Computed values

Ag2Se (space group P4/nmm) | HSE06 | calculated VBM–CBM gap: 1.7 eV; vs experiment: Ag2Se (P212121): band gap 0.07 eV (approximate)
LaNbO3(O2) (space group P21/c) | r2SCAN+rVV10 | calculated VBM–CBM gap: 3.3 eV